Compound, Symmetry, Case, Method, Formation energy per atom [eV per atom], lab value
Sc2SbSe, Pmmn, -, DFT (r2SCAN), -1.5, -
Na9Cu7O8, Amm2, -, r²SCAN+U, -1.2, -
Hg4Sn23, I-43m, -, r²SCAN+rVV10, 0.0, -
Sr4Bi3I, Pm-3m, -, r²SCAN+rVV10, -1.1, -
Mg2Zn5Al2O14H14Br4Cl2F4, P-1, -, r²SCAN+rVV10, -1.7, -
ScWB4, Pbam, -, hybrid DFT (HSE06), -0.6, -
Ca3SiO4Br2, P-1, -, r²SCAN+rVV10, -3.1, -
strontium germanate, Pm-3m, -, hybrid DFT (HSE06), -2.3, -
Y3SiSe2, Immm, -, DFT (r2SCAN), -1.8, -
NdN, P63mc, -, DFT-LDA, -1.5, "NdN (NaCl type, Fm-3m): formation enthalpy = -73 kcal/mol"
Fe4B6O13, Cm, -, r²SCAN+U, -2.2, -
tantalum diboride, P6_3/mmc, -, DFT (r2SCAN), -0.3, TaB2 (P6/mmm): formation enthalpy = -50.2 kcal/mol
Tm2Mo2O7, P1, -, r²SCAN+U, -2.9, -
Na2CrF4, P2_1/c, -, r²SCAN+U, -2.9, -
VMnCo4Ge2, Amm2, spin-unpolarized, DFT (r2SCAN), 0.1, -
ditantalum nitride, P6_3/mmc, -, DFT (r2SCAN), -0.8, Ta2N (phase not stated): formation enthalpy = -270.9 kJ/mol (298 K)